Relaxed structures from a DFT study of interstitial H near the interface of SiO2 on Si(001) (model 2)

They can include metastable forms and reference structures, such as a clean host or a free molecule. Learned potentials proposed many of the starting structures, and made any amorphous part.

A periodic cell (H13O168Si334, charge +1), relaxed in HSE06:
515
Lattice="12.1738 12.1738 0 -12.1738 12.1738 0 0.0833 -0.0539 29.9199" pbc="T T T"
H -0.066 8.16 0.072
H -0.073 20.339 0.074
Si -3.122 6.942 0.227
Si -3.126 19.118 0.23
Si -5.143 10.746 0.551
Si 7.027 10.743 0.553
Si 4.105 5.254 0.683
O -4.332 7.927 0.688
O 7.837 7.924 0.697
Si 4.109 17.424 0.686
Si -11.242 12.576 0.837
Si 0.932 12.577 0.838
O -3.574 5.573 0.956
O -3.572 17.744 0.955
Si -2.121 3.007 1.11
O 3.893 6.802 1.089
Si -1.025 7.747 1.109
Si -2.118 15.182 1.112
O 3.892 18.973 1.089
Si -1.029 19.922 1.112
Si 0.013 4.096 1.235
O -10.129 11.427 1.171
O 2.045 11.428 1.173
H -8.645 13.399 1.171
H 3.528 13.397 1.173
Si -7.258 13.929 1.244
Si 4.914 13.927 1.245
Si 0.015 16.271 1.24
Si -1.262 11.637 1.284
Si 10.912 11.636 1.285
O 2.988 9.099 1.909
O 2.988 21.272 1.909
Si -4.859 8.844 1.957
Si 7.312 8.845 1.963
Si -6.018 12.223 2.226
Si 6.155 12.221 2.228
Si 1.129 2.335 2.306
Si -3.438 4.588 2.255
Si 1.13 14.509 2.309
Si -3.437 16.762 2.256
Si 3.545 7.653 2.434
Si -7.433 15.933 2.38
Si 4.742 15.93 2.384
Si 3.546 19.826 2.434
Si -0.128 6.065 2.481
Si -1.179 9.647 2.484
Si -9.658 10.562 2.472
Si 2.516 10.562 2.474
Si -2.249 13.321 2.5
Si 9.925 13.32 2.5
Si -0.128 18.241 2.483
Si -1.18 21.822 2.486
Si -6.582 8.005 3.523
Si 5.589 8.005 3.527
Si -5.436 16.444 3.549
Si -3.142 9.187 3.634
Si 9.031 9.188 3.637
Si -7.814 11.495 3.623
Si 4.359 11.494 3.626
Si -4.24 12.832 3.65
Si 7.934 12.831 3.649
Si 6.739 16.442 3.55
Si 2.958 3.003 3.683
Si 1.793 6.674 3.712
Si 2.958 15.175 3.686
Si 1.794 18.848 3.713
Si -1.901 5.456 3.84
Si 0.637 10.217 3.841
Si -1.901 17.63 3.841
Si 0.638 22.392 3.842
Si -0.524 1.812 3.885
Si -0.524 13.986 3.887
Si -6.041 6.124 4.903
Si 6.132 6.124 4.905
Si -7.231 9.716 5.026
Si 4.941 9.716 5.031
Si -3.679 10.992 5.028
Si 8.494 10.993 5.03
Si -8.493 13.338 4.976
Si 3.682 13.336 4.979
Si -4.864 14.649 4.999
Si 7.311 14.647 4.999
Si 2.392 4.835 5.053
Si -2.536 7.35 5.054
Si 0.051 12.103 5.136
Si 2.393 17.008 5.055
Si -2.536 19.524 5.055
Si 0.05 24.278 5.135
Si -1.2 3.652 5.169
Si 1.223 8.425 5.178
Si -1.199 15.827 5.169
Si 1.225 20.599 5.177
Si 4.292 5.476 6.309
Si 4.295 17.649 6.308
Si -4.317 6.7 6.411
Si -0.673 7.884 6.438
Si -9.065 9.091 6.406
Si 3.105 9.091 6.41
Si -5.467 10.359 6.411
Si 6.707 10.358 6.414
Si -1.834 11.535 6.409
Si 10.339 11.536 6.409
Si -10.275 12.736 6.417
Si 1.899 12.733 6.419
Si -6.685 14.002 6.353
Si 5.491 13.998 6.353
Si -3.06 15.203 6.431
Si 9.113 15.202 6.432
Si -4.318 18.874 6.411
Si -0.671 20.057 6.437
Si 0.621 4.27 6.489
Si 0.622 16.441 6.491
Si 3.682 7.266 7.745
Si -6.076 12.186 7.739
Si 6.097 12.183 7.743
Si -7.29 15.832 7.715
Si 4.889 15.829 7.713
Si 3.687 19.441 7.742
Si 1.256 2.397 7.766
Si -3.671 4.868 7.766
Si -0.03 6.086 7.819
Si -4.894 8.528 7.769
Si 7.281 8.527 7.771
Si -1.234 9.724 7.785
Si -9.686 10.919 7.77
Si 2.485 10.916 7.777
Si -2.431 13.363 7.762
Si 9.741 13.362 7.764
Si 1.258 14.567 7.769
Si -3.67 17.043 7.765
Si -0.027 18.26 7.818
Si -1.232 21.898 7.781
Si -0.584 1.779 9.109
Si 3.072 3.034 9.111
Si 1.835 6.713 9.119
Si -6.706 7.912 9.131
Si 5.465 7.913 9.131
Si -3.066 9.118 9.122
Si 9.111 9.114 9.122
Si 0.624 10.329 9.115
Si -7.877 11.568 9.117
Si 4.294 11.567 9.121
Si -4.249 12.754 9.107
Si 7.923 12.751 9.112
Si -0.581 13.944 9.111
Si 3.079 15.204 9.108
Si -5.483 16.419 9.121
Si 6.691 16.417 9.124
Si 1.841 18.884 9.114
Si 0.628 22.504 9.105
Si -1.854 5.458 9.152
Si -1.851 17.629 9.151
Si 2.44 4.869 10.448
Si -1.214 15.767 10.449
Si 2.461 17.042 10.44
Si -1.229 3.595 10.456
Si -6.068 6.094 10.47
Si 6.102 6.095 10.469
Si -2.452 7.314 10.481
Si 1.227 8.53 10.505
Si -7.298 9.754 10.484
Si 4.871 9.75 10.487
Si -3.647 10.945 10.486
Si 8.53 10.938 10.487
Si 0.023 12.13 10.508
Si -8.503 13.374 10.483
Si 3.672 13.372 10.489
Si -4.88 14.56 10.457
Si 7.29 14.556 10.462
Si -2.44 19.487 10.484
Si 1.237 20.707 10.492
Si 0.027 24.307 10.492
Si 0.6 4.25 11.778
Si 4.275 5.477 11.803
Si -4.261 6.726 11.847
Si -0.638 7.943 11.839
Si -5.474 10.365 11.836
Si 6.695 10.363 11.837
Si 10.373 11.506 11.849
Si -3.04 15.119 11.792
Si 9.119 15.128 11.804
Si 0.625 16.411 11.761
Si 4.284 17.649 11.808
Si -4.26 18.898 11.842
Si -0.615 20.109 11.835
Si -9.123 9.182 11.855
Si 3.045 9.185 11.863
Si -1.812 11.504 11.863
Si -10.312 12.732 11.858
Si 1.862 12.734 11.868
Si -6.682 13.952 11.855
Si 5.488 13.955 11.862
Si 1.239 2.431 13.116
Si -3.674 4.815 13.078
Si -0.07 6.072 13.107
Si 3.678 7.321 13.129
Si 1.257 14.612 13.126
Si -3.632 16.992 13.06
Si -0.009 18.237 13.088
Si 3.704 19.507 13.126
Si -4.818 8.599 13.21
Si 7.364 8.597 13.212
Si -2.457 13.309 13.207
Si 9.71 13.301 13.195
Si -7.272 15.823 13.151
Si 4.911 15.823 13.164
Si -1.203 9.722 13.311
Si -9.737 10.941 13.33
Si 2.427 10.939 13.343
Si -6.136 12.12 13.258
Si 6.034 12.116 13.261
Si -1.169 21.904 13.287
Si -0.58 1.783 14.434
Si 1.771 6.758 14.355
Si -0.567 13.972 14.437
Si -1.842 17.581 14.416
Si 1.823 18.906 14.359
Si -1.908 5.414 14.452
Si -6.647 7.957 14.5
Si 5.496 7.986 14.5
Si -9.088 15.174 14.466
Si 3.09 15.204 14.482
Si -5.388 16.355 14.476
Si 6.747 16.427 14.519
Si -4.297 12.681 14.589
Si 7.874 12.68 14.587
Si -3.04 9.165 14.698
Si 9.167 9.188 14.666
Si 0.584 10.36 14.749
Si -7.905 11.485 14.735
Si 4.26 11.495 14.744
Si 0.613 22.514 14.745
Si 2.435 4.934 15.603
Si -5.583 18.404 15.576
Si 2.558 17.15 15.668
Si -1.238 3.573 15.763
Si -5.816 6.194 15.793
Si -2.782 7.102 15.849
Si 7.393 14.598 15.844
Si -1.183 15.774 15.77
Si -2.626 19.316 15.778
Si -8.523 13.435 15.945
Si -4.765 14.585 15.873
Si 1.203 20.525 15.949
Si -0.034 0.127 15.991
Si 1.101 8.358 15.957
Si -0.02 12.329 16.006
Si 3.662 13.454 15.953
Si -7.299 9.566 16.107
Si 4.856 9.565 16.129
Si 8.489 10.972 16.142
Si -3.68 10.987 16.153
O -4.18 18.833 16.309
O -4.307 6.647 16.416
H 5.417 5.952 16.778
Si 0.564 4.446 16.941
Si 0.633 16.661 16.937
Si 4.238 18.2 17
Si 3.819 6.01 17.139
Si -0.721 7.263 17.123
Si -0.62 19.476 17.105
Si 10.102 12.426 17.233
Si -2.063 12.452 17.233
Si 5.559 14.148 17.189
Si -6.649 14.18 17.179
Si 9.334 14.745 17.186
Si -2.805 14.78 17.182
Si 3.124 8.303 17.295
Si -10.401 13.065 17.323
Si 1.793 13.097 17.338
Si 3.236 20.388 17.274
Si 6.749 9.95 17.543
Si -5.433 10.001 17.544
O -0.058 5.835 17.569
O -0.019 18.035 17.58
O -6.948 15.584 17.959
O 5.326 15.502 18.055
H -10.024 11.945 18.218
H 2.161 11.968 18.228
O 5.998 13.003 18.244
O -6.226 13.097 18.302
Si 1.412 2.955 18.506
O -0.863 8.026 18.536
Si 1.475 15.188 18.507
O -0.848 20.267 18.491
O -3.036 15.547 18.636
O -3.047 3.327 18.65
Si 4.173 4.35 18.743
Si 4.288 16.577 18.675
O 2.956 8.579 18.902
O 2.999 20.669 18.878
Si 6.014 11.598 19.023
Si -6.178 11.653 19.019
O 2.912 15.785 19.009
O 2.843 3.508 19.099
O -2.214 10.161 19.129
O 9.901 10.153 19.175
Si 7.276 8.367 19.338
O -3.36 7.889 19.441
Si -4.908 8.437 19.368
Si 10.486 11.643 19.396
Si -1.668 11.658 19.389
O -3.344 20.008 19.392
O 6.249 7.091 19.457
O -5.932 7.168 19.507
Si -1.934 20.802 19.533
Si -1.931 8.643 19.553
O 4.533 11.347 19.634
O -7.655 11.374 19.626
O 0.384 2.902 19.75
O -0.103 11.707 19.85
O 0.509 15.129 19.802
O -0.122 23.859 19.855
O 4.86 4.912 20.082
O 4.896 17.124 20.065
O -5.12 11.726 20.245
Si -3.25 15.386 20.24
O 7.067 11.678 20.251
Si 8.878 15.366 20.251
Si 2.929 8.335 20.511
O 7.867 14.14 20.517
O -4.257 14.159 20.503
Si 2.93 20.487 20.488
Si 5.378 6.346 20.627
H 7.045 9.169 20.559
H -5.13 9.257 20.578
O -2.532 12.223 20.636
O 9.637 12.248 20.633
Si 5.38 18.548 20.648
O -9.86 12.193 20.797
O 2.334 12.181 20.804
O 4.066 7.251 20.941
O -1.833 15.059 20.931
O 1.432 20.074 20.926
O -1.896 2.878 20.989
O -3.954 4.491 20.962
O 1.44 7.909 20.958
O -1.197 8.666 20.978
Si -8.535 11.264 20.973
Si 3.662 11.262 20.989
Si -4.049 12.644 21.019
Si 8.112 12.628 21.026
O -3.91 16.672 20.975
O 4.058 19.428 20.992
O -1.21 20.795 20.961
Si -0.31 2.747 21.195
O -8.944 9.726 21.189
O 3.261 9.724 21.241
Si -11.434 12.103 21.175
Si 0.758 12.106 21.176
Si -0.254 14.936 21.202
Si 0.018 7.913 21.737
Si 0.021 20.067 21.719
O 0.165 1.315 21.764
O -0.464 6.38 21.819
O 0.192 13.493 21.767
O -0.449 18.531 21.816
O -5.863 6.001 21.926
O -5.86 18.157 21.901
O -7.644 11.704 22.233
O 4.557 11.723 22.238
O 0.127 3.862 22.257
O 0.631 10.978 22.293
O 0.125 16.021 22.314
Si -4.824 16.959 22.299
Si 7.333 16.963 22.301
O 0.629 23.154 22.298
H -4.229 12.513 22.465
H 7.938 12.486 22.472
O -5.583 15.592 22.741
O 6.574 15.599 22.752
Si -0.169 5.279 22.95
Si -0.165 17.454 22.971
O 0.111 8.638 23.188
O 0.111 20.803 23.166
O -3.921 5.215 23.569
Si 0.043 10.213 23.571
O -3.927 17.4 23.575
Si 0.045 22.373 23.566
O 1.143 5.768 23.728
O -7.194 13.738 23.73
O 1.144 17.955 23.745
O 10.709 10.733 23.811
O -1.465 10.75 23.808
Si -7.574 12.176 23.771
Si 4.606 12.184 23.781
O 4.971 13.747 23.754
O -1.365 5.278 24.015
O -1.37 17.474 24.027
Si -6.065 14.819 24.084
Si 6.107 14.824 24.097
O -9.021 11.92 24.443
O 3.155 11.916 24.438
Si -2.758 4.787 24.619
O -6.456 11.389 24.611
O 5.722 11.395 24.623
Si -2.761 16.973 24.625
O -2.633 3.177 24.753
O -3.968 10.634 24.79
O 8.207 10.623 24.795
O -4.85 14.047 24.837
O 7.327 14.042 24.835
O -2.638 15.362 24.752
O 0.972 10.503 24.866
O 0.977 22.657 24.861
O 3.221 5.232 25.033
O 5.597 6.353 24.962
O -5.851 8.875 24.97
O 6.313 8.876 24.97
Si -2.453 11.102 25.04
Si 9.723 11.091 25.042
O 3.226 17.401 25.041
O 5.6 18.528 24.97
O -6.715 15.919 25.056
O 5.471 15.921 25.082
Si 1.637 5.403 25.207
O -2.525 12.718 25.227
O 9.649 12.708 25.226
Si 1.644 17.58 25.218
Si -5.45 10.389 25.358
Si 6.723 10.386 25.363
Si 4.731 5.098 25.499
Si -9.79 10.98 25.5
Si 2.385 10.986 25.502
Si -3.349 14.096 25.454
Si 8.827 14.087 25.453
Si 4.735 17.274 25.511
O 0.967 3.98 25.636
O 0.969 16.157 25.642
Si -6.135 7.6 25.898
Si 6.03 7.598 25.895
O -8.867 9.716 25.904
O 3.3 9.717 25.903
O -2.991 5.469 26.071
O -2.996 17.65 26.078
O 1.254 6.623 26.203
O -1.867 10.199 26.241
O 10.308 10.19 26.245
O 1.265 18.798 26.217
O -9.272 14.623 26.562
O 2.901 14.624 26.575
O -4.811 7.241 26.747
O 7.353 7.242 26.748
Si 1.374 2.911 26.789
Si 1.373 15.088 26.796
O 0.441 1.564 26.853
O -7.331 7.907 26.937
O 4.831 7.9 26.931
O -10.047 11.759 26.887
O 2.135 11.767 26.889
O 0.441 13.74 26.856
O -5.52 10.55 26.985
O 6.654 10.543 26.991
O -3.408 14.391 27.038
O 8.765 14.382 27.037
O 4.733 5.144 27.114
O 4.734 17.325 27.126
H -8.56 14.803 27.18
H 3.615 14.814 27.188
Si -3.908 6.02 27.287
Si -8.45 8.998 27.3
Si 3.717 8.994 27.297
Si -3.915 18.199 27.291
O -0.166 8.509 27.509
O -0.16 20.683 27.519
Si 1.075 7.433 27.595
Si -1.051 9.882 27.587
Si 1.084 19.609 27.606
Si -1.051 22.052 27.592
Si -11.281 12.406 27.692
Si 0.896 12.408 27.693
O -4.878 16.98 27.772
O 7.299 16.978 27.77
O 2.411 8.293 27.934
O -0.169 11.211 27.872
O 2.419 20.471 27.941
O -0.175 23.386 27.875
O -6.754 15.082 28.099
O 5.421 15.082 28.101
O 1.164 3.695 28.169
O 1.157 15.872 28.175
Si -6.411 16.672 28.159
Si 5.767 16.672 28.164
O -7.755 10.042 28.337
O 4.415 10.036 28.335
O -6.689 12.46 28.293
O 5.481 12.456 28.294
Si -6.348 10.864 28.369
Si 5.821 10.86 28.372
O -3.04 6.579 28.54
O -2.884 12.333 28.531
O 9.287 12.327 28.532
O -3.047 18.761 28.543
Si -3.306 13.894 28.555
Si 8.866 13.888 28.555
O 0.903 6.28 28.738
O -2.171 9.794 28.776
O 0.914 18.458 28.75
O -2.172 21.962 28.781
Si -6.322 13.84 29.058
Si 5.849 13.837 29.059
O -10.904 12.904 29.188
O 1.27 12.905 29.19
Si 1.3 4.797 29.316
O -4.73 13.981 29.304
O 7.442 13.975 29.304
Si 1.305 16.972 29.323
O -2.322 2.65 29.425
O -2.32 14.828 29.426
Si -2.779 11.095 29.606
Si 9.393 11.09 29.609
O -6.701 17.292 29.612
O 5.481 17.288 29.62
O 2.859 4.749 29.799
O 2.866 16.915 29.8
